Calculated properties

DFT-PBE predicts that orthorhombic HfTiSi2O8 (Immm) has a theoretical density of 5.741 g/cm^3, a mean NN distance of 1.853 Å, a lattice parameter along the a axis of 5.772 Å, a cell length b of 6.337 Å, a c-axis lattice parameter of 6.492 Å and a mean bond length between the Si site and its 6 nearest neighbours of 1.838 Å. DFT (LDA) gives orthorhombic In2TeP (Imma) (at 8 GPa) a density of states within about 0.2 eV of the Fermi energy of 0.178 states/eV per atom. DFT (LDA) predicts that tetragonal Cs2InGaSe4 (I-42m) (remark: without LO-TO splitting) has a highest optical phonon frequency at Γ of 250 1/cm. DFT (LDA) predicts that PbCdSeTe (R3m) (+1.6% uniaxial strain along [0001]) has a softest optical mode frequency at q = 0 (negative if unstable) of 56.21 1/cm. PET-OMAD-S (machine-learned potential) predicts that TiNbC2 (R-3m) (+1.8% shear strain between [1-100] and [11-20]) has an E_strain of 1.575 meV per atom and a shear stress σs of 2.713 GPa. MS2 predicts that a 2D sheet of WMoS4 (+1% uniaxial strain in its plane, at right angles to a shortest lattice vector) has a calculated Eg of 1.58 eV. PET-OMat-S (machine-learned potential) predicts that YLuAl2O6 (I-42m) (at 15 GPa) has a mean atomic volume of 9.5 Å³ per atom. HSEsol gives hexagonal WMoO4 (P-6m2) (+1% biaxial strain in the (0001) plane) a calculated min. direct gap of 2.017 eV. DFT-PBEsol gives orthorhombic YZnNi4 (Cmmm) a density of states within about 0.2 eV of the Fermi energy of 0.663 states/eV per atom. DFT-PBE gives Zr3V2HgPb3 (P63/mcm) a maximum local spin moment of 0.770 Bohr magnetons. HSE06@PBE predicts that SnSiO4 (P-421m) (+1.5% biaxial strain in the (001) plane, other dimensions held) has a calculated min. direct gap of 3.339 eV. DFT-PBE predicts that In3AuP4 (Pmmm) has a density of states within about 0.2 eV of the Fermi energy of 0.362 states/eV per atom.